DFT results

We ran HISS + transition-state theory with a kT/h prefactor on regular silicon-oxygen bond near the interface of amorphous Al₂O₃ on amorphous SiO₂ (0.4 Å into the amorphous Al2O3 from interface 1, total charge 0, reaction: Si-O + H2O → Si-OH + H-O) (remark: one path at one site in one model; not checked against measurements) and found that its zero-point-corrected log10 of the reverse reaction rate in s⁻¹ at 125 °C is -11.7 and its zero-point-corrected log10 of the reverse reaction rate in s⁻¹ at 400 °C is -1.4.
When an ordinary In–O bond near the interface between the Al₂O₃ film and the cation-terminated In₀.₅Ga₀.₅As(001) surface (0.5 Å into the amorphous Al2O3 from interface 1, the upper cation-terminated (001) face of In0.5Ga0.5As against Al2O3, total charge 0, reaction: In-O + H2O → In-OH + H-O) is calculated with RPBE + transition-state theory with a kT/h prefactor (remark: one path at one site in one model; the products have a lower arrangement; not checked against measurements), the zero-point-corrected log10 of the reverse reaction rate in s⁻¹ at 125 °C is 5.2 and the zero-point-corrected log10 of the reverse reaction rate in s⁻¹ at 400 °C is 8.6.
We ran r2SCAN+rVV10 + transition-state theory with a kT/h prefactor on a threefold-coordinated Ge atom with one dangling bond and three O neighbours, near the interface between GeO₂ and Ge(001) (3.7 Å into the amorphous GeO2 from interface 2, total charge 0, reaction: Ge-H + NH3 → Ge-NH2 + H2) (remark: one path at one site in one model; the bonds that change differ from those named; more than one step, with one saddle converged; the products have a lower arrangement; not checked against measurements) and found that its zero-point-corrected log10 of the reverse reaction rate in s⁻¹ at 125 °C is -0.7 and its zero-point-corrected log10 of the reverse reaction rate in s⁻¹ at 400 °C is 5.1.
When Si dangling bond back-bonded to two Si and one O near the HfSiO₄/Si(001) interface (0.6 Å into the Si from interface 2, the lower (001) face of Si against HfSiO4, total charge +1, reaction: Si-H → bare Si + H in a nearby bond) is calculated with r2SCAN + transition-state theory with a kT/h prefactor (remark: one path at one site in one model; the products have a lower arrangement; the same calculation in HSE06 missed its lab check), the zero-point-corrected log10 of the reverse reaction rate in s⁻¹ at 125 °C is 7.9 and the zero-point-corrected log10 of the reverse reaction rate in s⁻¹ at 400 °C is 10.2.
We ran r2SCAN + transition-state theory with a kT/h prefactor on a regular Si-Si bond near the SiO₂/relaxed Si₀.₂₅Ge₀.₇₅(001) interface (0.7 Å into the Si0.25Ge0.75 from interface 2, total charge 0, reaction: Si-Si + NH3 → Si-NH2 + H-Si) (remark: one path at one site in one model; an end point may not be fully relaxed; not checked against measurements) and found that its zero-point-corrected log10 of the reverse reaction rate in s⁻¹ at 125 °C is -13.1 and its zero-point-corrected log10 of the reverse reaction rate in s⁻¹ at 400 °C is -2.2.
We ran r2SCAN + transition-state theory with a kT/h prefactor on an N vacancy close to the Si₃N₄/Al₀.₂₅Ga₀.₇₅N interface for the two polar orientations of Al₀.₂₅Ga₀.₇₅N (3.9 Å into the Al0.25Ga0.75N from interface 1, the metal face, (0001), of Al0.25Ga0.75N against Si3N4, total charge +1, reaction: the N vacancy + H2 → 2 H on its cations) (remark: one path at one site in one model; not checked against measurements) and found that its zero-point-corrected log10 of the reverse reaction rate in s⁻¹ at 125 °C is -16.6 and its zero-point-corrected log10 of the reverse reaction rate in s⁻¹ at 400 °C is -4.3.